HSE06, with r²SCAN's spin-orbit correction gives HfCa$_2$O$_4$ (space group Pbca) (wavelength: 165, thickness: 2000, diameter: 50, bias: 3, gap: HSE06, bands: semilocal) a theoretical photodiode band gap of 6.06 eV.
HSE06, with r²SCAN's spin-orbit correction predicts that ZrP2Se6 (space group R3) has a theoretical photodiode band gap of 2.22 eV.
HSE06, with r²SCAN's spin-orbit correction gives Bi$_2$Si$_3$O$_9$ (space group P6$_3$/m) a theoretical photodiode band gap of 4.72 eV.
HSE06, without spin-orbit coupling gives BeMgS$_2$ (space group I$\bar{4}$2d) a theoretical photodiode band gap of 4.15 eV.
HSE06, with r²SCAN's spin-orbit correction gives Pb2YSbO6 (space group C2/c) a theoretical photodiode band gap of 3.64 eV.
HSE06, with r²SCAN's spin-orbit correction gives Bi$_2$S$_3$ (space group Pnma) a theoretical photodiode band gap of 1.41 eV.
HSE06, with r²SCAN's spin-orbit correction predicts that ZnCu$_2$SiTeS$_3$ (space group Cm) has a theoretical photodiode band gap of 1.85 eV.
HSE06, with r²SCAN's spin-orbit correction predicts that 2H-AlAgO$_2$ has a theoretical photodiode band gap of 2.84 eV.